crystal, theory, remark, density of states N(E) averaged over approximately E_F ± 0.2 eV [states/eV per atom]
hexagonal Ni2In, LAK, doubtful, 0.572